Calculated properties

hybrid DFT (HSE06) run on La3N2S (space group P-3m1), (11-20) surface, 7.6 Å film (remark: doubtful: it includes the strain energy of another functional's geometry) finished: surface energy = 1.04 J/m^2